Calculated properties

Formula; Space group; Case; Theory; Remark; Result
ZB InP; -; phosphorus–indium divacancy, charge +1, spin 1/2, about Cs symmetry, nucleus: P with 4 In at 2.56 Å, 4.09 Å from the atom with the most spin, mean of 2 alike; hybrid DFT (HSE06); -; "net unpaired spin inside the atomic Voronoi polyhedron 0.043 electrons; net s-electron spin within the atom's projector augmented-wave sphere 0.002 electrons; p contribution to the site's PAW-sphere spin magnetisation 0.025 electrons"
α-Ge; -; Ge vacancy, at the measured lattice, charge -2, spin 1, about C3v symmetry, nucleus: Ge with 4 Ge at 2.45 to 2.47 Å, 4.27 Å from the atom with the most spin, mean of 6 alike; PBEsol on HSE06 geometries; "the ground state is unsure; probably depends on the cell's size; sensitive to the k-mesh"; net unpaired spin inside the atomic Voronoi polyhedron 0.031 electrons
c-Si; -; complex formed by a Fe interstitial and a substitutional B impurity, charge 0, spin 3/2, about C3v symmetry, nucleus: Si with 4 Si at 2.35 to 2.36 Å, 4.62 Å from the atom with the most spin, mean of 3 alike; PBEsol on HSE06 geometries; -; net unpaired spin inside the atomic Voronoi polyhedron 0.013 electrons
alpha-quartz SiO2; P3221; Mg on Si's site next to interstitial F, charge -2, spin 1/2, about C1 symmetry, nucleus: F with 1 Si at 1.77 Å and 1 Mg at 2.09 Å, part of the defect, 2.09 Å from the atom with the most spin; hybrid DFT (HSE06); -; "net unpaired spin inside the atomic Voronoi polyhedron 0.105 electrons; net s-electron spin within the atom's projector augmented-wave sphere 0.002 electrons; p contribution to the site's PAW-sphere spin magnetisation 0.101 electrons"
4H-SiC; -; complex formed by a C vacancy defect and a Si-on-C antisite, 4H polytype, charge +1, spin 1/2, on the quasi-cubic site of C and the quasi-cubic site of C, about C1 symmetry, nucleus: Si with 3 C at 1.85 to 1.89 Å, 3.2 Å from the atom with the most spin; DD-PBE0 on HSE06 geometries; -; net unpaired spin inside the atomic Voronoi polyhedron 0.163 electrons
m-HfO2; -; La-on-Hf substitution, charge +1, spin 1, about C1 symmetry, nucleus: La with 7 O at 2.31 to 2.42 Å, part of the defect, 2.34 Å from the atom with the most spin; DD-PBE0 on HSE06 geometries; a lower, rearranged state exists; net unpaired spin inside the atomic Voronoi polyhedron 0.039 electrons
zinc-blende SiGe; F-43m; P on Ge's site next to a vacancy of Si, an ordered alloy, charge -2, spin 1/2, about Cs symmetry, nucleus: Ge with 4 Si at 2.41 to 2.44 Å, 4.19 Å from the atom with the most spin, mean of 2 alike; hybrid DFT (HSE06); -; "net unpaired spin inside the atomic Voronoi polyhedron 0.031 electrons; net s-electron spin within the atom's projector augmented-wave sphere 0.004 electrons; p contribution to the site's PAW-sphere spin magnetisation 0.015 electrons; d contribution to the site's PAW-sphere spin magnetisation 0.001 electrons"
β-Si3N4; P63/m; interstitial O next to interstitial O, charge -1, spin 1/2, about C1 symmetry, nucleus: Si with 1 O at 1.59 Å and 3 N at 1.69 to 1.71 Å, 1.71 Å from the atom with the most spin; r2SCAN on HSE06 geometries; -; net unpaired spin inside the atomic Voronoi polyhedron -0.003 electrons
zinc-blende GaP; #216; phosphorus–gallium divacancy, charge -1, spin 1/2, about Cs symmetry, nucleus: Ga with 3 P at 2.33 to 2.34 Å, with the most spin, mean of 2 alike; r2SCAN on HSE06 geometries; this charge is never the stable one; net unpaired spin inside the atomic Voronoi polyhedron 0.243 electrons
rutile (TiO2); -; Cu-on-Ti substitution, charge -2, spin 1/2, about C2h symmetry, nucleus: Cu with 6 O at 1.97 to 2.10 Å, part of the defect and with the most spin; r2SCAN on HSE06 geometries; -; net unpaired spin inside the atomic Voronoi polyhedron 0.687 electrons
α-Al2O3; R-3c; C on O's site, charge +3, spin 1/2, about C1 symmetry, nucleus: Al with 5 O at 1.76 to 2.07 Å and 1 C at 2.16 Å, 2.16 Å from the atom with the most spin; hybrid DFT (HSE06); -; "net unpaired spin inside the atomic Voronoi polyhedron 0.038 electrons; net s-electron spin within the atom's projector augmented-wave sphere 0.004 electrons; p contribution to the site's PAW-sphere spin magnetisation 0.009 electrons; d contribution to the site's PAW-sphere spin magnetisation 0.007 electrons"
InGaZnO4 (indium gallium zinc oxide); #10; complex formed by a Sn-on-Ga substitution and a N-on-O substitution, Ga and Zn ordered in rows, charge +1, spin 1/2, on the O site with 2 Ga and 2 Zn at a mean 2.03 Å, about C1 symmetry, nucleus: Zn with 4 O at 1.93 to 2.04 Å, 2.52 Å from the atom with the most spin; r2SCAN on HSE06 geometries; -; net unpaired spin inside the atomic Voronoi polyhedron 0.021 electrons
beta-Ga2O3; #12; Cu-on-Ga substitution, charge 0, spin 1, on the Ga site with 6 O at a mean 2.00 Å, about Cs symmetry, nucleus: Cu with 6 O at 1.94 to 2.05 Å, part of the defect and with the most spin; PBEsol on HSE06 geometries; -; net unpaired spin inside the atomic Voronoi polyhedron 0.938 electrons
cubic diamond (C); -; substitutional F impurity, charge -2, spin 1/2, about Cs symmetry, nucleus: C with 4 C at 1.48 to 1.56 Å, 1.48 Å from the atom with the most spin, mean of 2 alike; r2SCAN on HSE06 geometries; -; net unpaired spin inside the atomic Voronoi polyhedron -0.009 electrons
wurtzite GaN; #186; Co interstitial, charge +1, spin 1, about C3v symmetry, nucleus: Co with 6 N at 2.13 to 2.41 Å and 6 Ga at 2.26 to 2.56 Å, part of the defect and with the most spin; hybrid DFT (HSE06); -; "net unpaired spin inside the atomic Voronoi polyhedron 1.826 electrons; net s-electron spin within the atom's projector augmented-wave sphere 0.005 electrons; p contribution to the site's PAW-sphere spin magnetisation 0.015 electrons; d contribution to the site's PAW-sphere spin magnetisation 1.804 electrons"
sinoite (Si2N2O); -; complex formed by a N vacancy defect and a C-on-N substitution, charge -1, spin 1/2, about C1 symmetry, nucleus: Si with 1 O at 1.62 Å and 3 N at 1.70 to 1.72 Å, 2.95 Å from the atom with the most spin; hybrid DFT (HSE06); -; "net unpaired spin inside the atomic Voronoi polyhedron 0.012 electrons; net s-electron spin within the atom's projector augmented-wave sphere 0.004 electrons; p contribution to the site's PAW-sphere spin magnetisation 0.006 electrons; d contribution to the site's PAW-sphere spin magnetisation 0.002 electrons"
baddeleyite (ZrO2); -; complex formed by a H interstitial and a F interstitial, charge -1, spin 1/2, about C1 symmetry, nucleus: Zr with 7 O at 2.06 to 2.28 Å, 3.34 Å from the atom with the most spin; hybrid DFT (HSE06); this charge is never the stable one; "net unpaired spin inside the atomic Voronoi polyhedron 0.035 electrons; net s-electron spin within the atom's projector augmented-wave sphere 0.003 electrons; d contribution to the site's PAW-sphere spin magnetisation 0.023 electrons"
rutile SnO2; P42/mnm; N on O's site, charge +2, spin 1/2, about C1 symmetry, nucleus: Sn with 6 O at 1.99 to 2.29 Å, 3.3 Å from the atom with the most spin; hybrid DFT (HSE06); this charge is never the stable one; "net unpaired spin inside the atomic Voronoi polyhedron 0.007 electrons; net s-electron spin within the atom's projector augmented-wave sphere 0.002 electrons; p contribution to the site's PAW-sphere spin magnetisation 0.004 electrons; d contribution to the site's PAW-sphere spin magnetisation 0.004 electrons"
ordered Hf0.5Zr0.5O2; #7; Ga-on-Hf substitution, polar orthorhombic phase, Hf and Zr in alternate (001) planes, charge 0, spin 1/2, about C1 symmetry, nucleus: Hf with 7 O at 2.03 to 2.28 Å, 4.7 Å from the atom with the most spin; r2SCAN on HSE06 geometries; a lower, rearranged state exists; net unpaired spin inside the atomic Voronoi polyhedron 0.001 electrons